Calculated properties

OH-terminated α-cristobalite SiO₂(101) with 4.9 OH nm⁻² as single silanols, reaction O-Al(iBu)2* + NH3 → O-Al(iBu)(NH2)* + isobutane (co-reactant's ligand exchange; following O-H* + Al(iBu)3 → O-Al(iBu)2* + isobutane; the grafted Al is bonded to one O and one OH of the surface), simulation cell of area 1.63 nm² by r²SCAN+rVV10 (remark: this method missed its lab check on barriers; a barrierless path may exist) -> transition-state energy above the adsorbed reactants 0.88 eV, ΔE‡ relative to separated reactants -0.29 eV, reverse activation energy relative to the adsorbed products 0.49 eV
freestanding (010)-oriented antipolar Pbca HfO₂ thin film with a thickness of 6 cation layers, HF adsorbed on both surfaces at 2 per 50 Å² each, indexed to lattice parameters 10.0, 5.2 and 5.0 Å by r²SCAN+rVV10 (remark: not checked against measurements; sensitive to the arrangement of H; the k-mesh can miss a band edge) -> bulk-referenced electron affinity (average of the two surfaces) 2.94 eV